First-principles data

| formula | symmetry | system | experimental value | functional | remark | result |
|---|---|---|---|---|---|---|
| Ga2Al2AsSb3 | R3m | neutral Ga vacancy (next to 4 Sb), 32-atom cell | - | DFT-r2SCAN | - | calculated largest energy gap near the Fermi level 0.477 eV; calculated energy gap between occupied and unoccupied states 0.000 eV |
| GaP | R-3m | - | GaP (phase not stated): band gap 2.2 eV (indirect, at 0 or 4 K) | DFT-r2SCAN | - | calculated largest energy gap near the Fermi level 1.025 eV; calculated energy gap between occupied and unoccupied states 1.025 eV |
| KNaTe | Pnma | neutral Te vacancy, 24-atom cell | - | HSE06@PBE | - | calculated largest energy gap near the Fermi level 1.526 eV; calculated energy gap between occupied and unoccupied states 0.913 eV |
| antiperovskite Na3OCl | - | - | - | DFT (LDA) | - | calculated largest energy gap near the Fermi level 2.162 eV; calculated energy gap between occupied and unoccupied states 2.162 eV |
| RbSn2AsBr2 | P-6m2 | Se substituting for Br, 1 in 8 | - | DFT-HSE06 | doubtful | calculated largest energy gap near the Fermi level 0.299 eV; total spin magnetic moment of the cell 0.500 Bohr magnetons; largest atomic spin magnetic moment 0.049 Bohr magnetons |
| orthorhombic AgInS2 | Fdd2, No. 43 | -1% biaxial strain in the (110) plane | unstrained AgInS2 (chalcopyrite, I-42d): band gap 1.9 eV (direct, at unspecified low temperature, electroreflectance) | DFT-r2SCAN | - | calculated largest energy gap near the Fermi level 0.763 eV; calculated energy gap between occupied and unoccupied states 0.763 eV |
| trigonal Na14Mn2O9 | P-3, No. 147 | As-on-O substitution (As_O) (site 3 of 3), sublattice concentration 1/9 | - | HSE03 | - | calculated largest energy gap near the Fermi level 0.400 eV; calculated energy gap between occupied and unoccupied states 0.000 eV; total spin magnetic moment of the cell 9 Bohr magnetons; largest atomic spin magnetic moment 4.134 Bohr magnetons |
| normal spinel Zn2SnO4 | - | neutral missing O atom (V_O), 28-atom supercell | - | HSE06@PBE | - | calculated largest energy gap near the Fermi level 1.677 eV; calculated energy gap between occupied and unoccupied states 1.677 eV |
| hexagonal BaI2 | P-62m, No. 189 | Te-on-I substitution (Te_I) (11-fold site), doped with 5.56% tellurium | - | PBE0 | doubtful | calculated largest energy gap near the Fermi level 2.245 eV |
| trigonal SnSiC2 | P3m1, No. 156 | Bi-on-Sn substitution (Bi_Sn) (site 3 of 3), doped with 16.7% bismuth | - | DFT-r2SCAN | - | calculated largest energy gap near the Fermi level 0.397 eV; calculated energy gap between occupied and unoccupied states 0.397 eV |
| trigonal GaAl5As6 | P3m1, No. 156 | - | - | SCAN | - | calculated largest energy gap near the Fermi level 1.481 eV; calculated energy gap between occupied and unoccupied states 1.481 eV |
| rhombohedral MgZnSe2 | R3m, No. 160 | - | - | DFT-PBE | - | calculated largest energy gap near the Fermi level 1.675 eV; calculated energy gap between occupied and unoccupied states 1.675 eV |